Calculated properties

compound & symmetry & functional & result \\
\hline
Al4 Ga1 Ni1 & I4$_1$/amd, No. 141 & r²SCAN & permittivity at 633 nm (ε1) 18; permittivity at 633 nm (ε2) 14 \\
Al5 Hf1 Mn2 & I4/mmm, No. 139 & r²SCAN & mean Bader basin volume (Hf) 17.0 Å³; mean Bader basin volume (Mn) 16.4 Å³; mean Bader basin volume (Al) 14.3 Å³ \\
calcium nitride fluoride & I4$_1$/amd, No. 141 & r²SCAN & bulk over shear modulus 1.39; longitudinal sound speed 6.90 km/s; transverse sound speed 4.18 km/s; mean sound speed 4.62 km/s; Debye temperature 554 K; minimum lattice thermal conductivity 1.4 W/(m K) \\
B8 Ir4 Nb3 V5 & Pm, No. 6 & r²SCAN & volume 10.8 Å³ per atom \\